PET-OMat-S (machine-learned potential) gives arsenic incorporated on the phosphorus sublattice in Hf₂NiP (#2) (1 in 8) a ΔE_sub of 0.83 eV. BEEF-vdW predicts that nickel incorporated on the palladium sublattice (next to 2 Cr, 8 Pd and 2 Zn) in CrPd₆Zn (#47) (1 in 24) (remark: doubtful: it includes the strain energy of another functional's geometry) has a ΔE_sub of 0.33 eV. PBEsol predicts that bismuth incorporated on the zinc sublattice in LiNbO3-type O₃SnZn (1 in 8) has a ΔE_sub of 2.35 eV. HSE06 predicts that manganese incorporated on the copper sublattice (next to 3 Cu and 9 Pt) in CuPt₂ (#156) (1 in 12) (remark: doubtful: it includes the strain energy of another functional's geometry) has a ΔE_sub of -1.35 eV. PET-MAD-S 1.6 (machine-learned potential) predicts that tantalum incorporated on the niobium sublattice (site 2 of 2) in C₄Nb₂SiTi (#156) (1 in 8) has a ΔE_sub of -0.24 eV. HSE06 gives lead incorporated on the tin sublattice (5-fold site) in Rh₄SbSn₃Sr₂ (#21) (1 in 9) a ΔE_sub of 0.78 eV. r2SCAN gives Co substituting for Ni in Ru5Ni (R32) (1 in 4) a ΔE_sub of 0.19 eV. r2SCAN gives zirconium incorporated on the copper sublattice in Al₃Cu₂ (#164) (1 in 18) a ΔE_sub of 1.96 eV. r²SCAN+SOC gives silicon incorporated on the germanium sublattice (site 1 of 2) in BiGe₅La₈ (#82) (1 in 10) a ΔE_sub of 0.49 eV. HSE06 predicts that gallium incorporated on the germanium sublattice in GeTi₃ (#139) (1 in 9) has a ΔE_sub of 0.28 eV. HSE06 predicts that copper incorporated on the mercury sublattice (site 4 of 4) in Hg₄Te₇Zn₃ (#8) (1 in 12) has a ΔE_sub of 0.44 eV. vdW-DF-C09 gives copper incorporated on the zinc sublattice in orthorhombic N₂SiZn (1 in 8) (remark: doubtful: it includes the strain energy of another functional's geometry) a ΔE_sub of 2.42 eV.